{"compound": "reaction BF3(OH2)(g) + e⁻ → BF2(OH2)⁺(g) + F⁻(g) + e⁻", "method": "B2GP-PLYP-D3(BJ)//ωB97X-D3(BJ)", "remark": "not checked against measurements", "thermodynamic threshold energy at 0 K [eV]": 9.68}
{"compound": "gaseous PI", "system": "name: phosphorus monoiodide", "method": "ωB97X-D3(BJ)", "charge on the P atom from Hirshfeld population analysis (HPA) [e]": 0.01, "charge on the I atom from Hirshfeld population analysis (HPA) [e]": -0.01, "Hirshfeld atomic spin population of phosphorus": 1.69, "Hirshfeld atomic spin population of iodine": 0.31}
{"compound": "F_i defect in amorphous In-Zn oxide, cation ratio In:Zn = 5:1", "system": "at a site where it rests at charge -1 as a fluoride ion, with F bonded to In at 2.16 Å, In at 2.20 Å, Fermi level at the conduction band minimum, against ½F2", "method": "HISS", "remark": "a learned potential made the glass; not checked against measurements; one site in one model", "energy of formation for charge state -1 [eV]": -3.61}
{"compound": "HI/a-SiO2 with 4.1 surface OH groups per nm²", "system": "coverage 0.69 per nm², intact", "method": "r2SCAN+rVV10", "remark": "one small patch, and a learned potential made the glass; the surface is metastable, as it has a lower form", "d_min(H···O) for I-H···O hydrogen bonds donated by the adsorbate [Å]": 1.90, "largest Δd(I-H) on adsorption [Å]": 0.025}